DFT results

Within r2SCAN+rVV10, KSnP (#186) is found to have a crystallographic density D<sub>x</sub> of 3.60 g/cm^3 and a cohesive energy (E<sub>coh</sub>) of 3.11 eV atom⁻¹.